Calculated properties

CaBiS2Br (C2/m) was studied in DFT-HSE06, where its minimum interatomic distance equals 2.571 Å.
Within DFT-r2SCAN, BaPtAuBi2 (P21/m) is found to have a minimum interatomic distance of 2.736 Å.
Within DFT-HSE06, Sn2Zr3Se8 (C2/m) is found to have a minimum interatomic distance of 2.576 Å.
Within DFT-r2SCAN, SrCa4Au2 (P21/m) is found to have a minimum interatomic distance of 2.989 Å.
Within DFT-r2SCAN, Ag2Zn8Ga (C2/m) is found to have a minimum interatomic distance of 2.587 Å.
Within DFT-r2SCAN, In2GaTe3 (C2/m) is found to have a minimum interatomic distance of 2.992 Å.
Within DFT-r2SCAN, Ti8C2N (C2/m) is found to have a minimum interatomic distance of 2.037 Å.
Within DFT-r2SCAN, TaMo (C2/m) is found to have a minimum interatomic distance of 2.741 Å.
Within DFT-r2SCAN, Sc4BBrCl4 (C2/m) is found to have a minimum interatomic distance of 2.281 Å.
Within DFT-PBEsol, Mn3Co2 (C2/c) is found to have a minimum interatomic distance of 2.375 Å.
Within DFT-r2SCAN, In6PSb5 (C2) is found to have a minimum interatomic distance of 2.594 Å.
In2S2Se (C2/c) was studied in DFT-HSE06, where its minimum interatomic distance equals 2.563 Å.